{"formula": "Hg2MgTe3", "sg": "I4/mmm", "xc": "HSEsol", "density of states within about 0.2 eV of the Fermi level [states/eV per atom]": 0.283}
{"formula": "CuPtAgAl", "sg": "F-43m", "xc": "LAK", "density of states within about 0.2 eV of the Fermi level [states/eV per atom]": 0.317, "mean Fermi velocity [10⁵ m/s]": 10.99}